{"formula": "amorphous WO3 surface bearing 4.1 OH groups per square nanometer, a model of the native oxide on W metal", "case": "H2 adsorbed on a full inhibitor layer of (dimethylamino)trimethylsilane (bound by SiMe3(NMe2) + H* → SiC3H9* + C2H7N; 2.7 per nm²), 1.46 nm² periodic slab model", "xc": "optB88-vdW//r2SCAN+rVV10", "remark": "r2SCAN+rVV10 missed its lab check on layers' densities and losses; one patch of a glass that a learned potential made", "molecular adsorption energy, E(surface + molecule) − E(surface) − E(molecule) [eV]": -0.11}
{"formula": "non-crystalline SiO2 with 4.1 surface OH groups per square nanometer", "case": "reaction O-[C5H13O2Si]* + MoOCl4 → O-MoOCl3* + [C5H13O2Si]Cl at a full inhibitor layer of trimethoxy(propyl)silane (bound by Si(nPr)(OMe)3 + H* → SiC5H13O2* + CH4O; 2.8 per nm²), 1.45 nm² periodic slab model", "xc": "r2SCAN+rVV10", "remark": "one patch of a glass that a learned potential made; the slab has a lower form", "transition-state Si–Cl distance (reacting atoms) [Å]": 2.33, "transition-state Mo–O distance (reacting atoms) [Å]": 2.01, "transition-state Si–O distance (reacting atoms) [Å]": 2.30, "transition-state Mo–Cl distance (reacting atoms) [Å]": 2.60}
{"formula": "supported Sb_4 cluster on bare α-Al2O3(0001)", "case": "most stable cluster geometry obtained, surface reaction not included", "xc": "HSE06+D3(BJ)//r2SCAN+rVV10", "remark": "the same calculation in r2SCAN+rVV10 missed its lab check", "binding energy per atom relative to isolated adatoms (positive = bound) [eV]": 1.49, "per-atom atomisation energy of the adsorbed cluster into gas-phase atoms, leaving the clean slab [eV]": 2.67, "dissociation energy into adsorbed 2-atom and 2-atom clusters [eV]": 1.69}
{"formula": "hydroxylated wurtzite ZnO(0001), with 5.6 bridging OH per nm², after adsorbing 7.4 HCl per nm²", "case": "1.08 nm² cell", "xc": "r2SCAN+rVV10", "remark": "a rebuilt layer, which a real surface needn't reach; from a provisional projection; the polar slab has an unscreened field", "⟨ICOHP⟩ of intact O–Zn back bonds, before modification, surface O sites taking up 1 added H [eV]": -2.04, "⟨ICOHP⟩ of intact O–Zn backbonds, after modification, surface O with 1 added H [eV]": -1.62}
{"formula": "3C-CSi", "xc": "HSE06 (partly with r2SCAN force constants) + 3- and 4-phonon and isotope scattering", "remark": "not checked against measurements", "mode-averaged phonon scattering rate at 300 K for a frequency of 2 THz [ns⁻¹]": 1.7, "mode-averaged phonon scattering rate at 300 K for a frequency of 3 THz [ns⁻¹]": 9.5, "mode-averaged phonon scattering rate at 300 K for a frequency of 4 THz [ns⁻¹]": 7.1, "mode-averaged phonon scattering rate at 300 K for a frequency of 6 THz [ns⁻¹]": 22, "mode-averaged phonon scattering rate at 300 K for a frequency of 8 THz [ns⁻¹]": 28, "mode-averaged phonon scattering rate at 300 K for a frequency of 12 THz [ns⁻¹]": 91}
{"formula": "first intermediate in the aqueous cleavage of the Si-O bond of Si(OSiH3)2(CH3)-OSiH3 (a cluster model of a low-k organosilicate) by water (helped by H2PO4⁻)", "case": "3 further explicit waters, etchant at 1 mol/L, associative path; at this point: adduct", "xc": "B3LYP-D4/C-PCM", "silicon–oxygen separation along the bond to the leaving group [Å]": 1.667}
{"formula": "gas-phase reaction BCl2(NSi2H6) → BCl2 + NSi2H6", "case": "NSi2H6: disilylamido", "xc": "a collision-limit estimate on ωB97M-V//PBE0-D3(BJ)", "remark": "not checked against measurements", "upper bound on log10(k∞/s⁻¹) at 200 °C": -43.0, "upper bound on log10(k∞/s⁻¹) at 300 °C": -32.0, "upper bound on log10(k∞/s⁻¹) at 400 °C": -24.3}
{"formula": "zincblende Al0.75Sc0.25N containing compensating cation vacancies (4.17% of cation sites) and nitrogen vacancies (4.17% of nitrogen sites)", "case": "cell and ions relaxed to zero stress, single Al34Sc12N46 SQS cell", "xc": "r2SCAN+rVV10", "effective coordination number of Sc": 3.8, "average bond distance of Sc to its bonded neighbors [Å]": 2.073, "effective coordination number of Al": 3.9, "average bond distance of Al to its bonded neighbors [Å]": 1.897, "effective coordination number of N": 3.7, "average bond distance of N to its bonded neighbors [Å]": 1.924}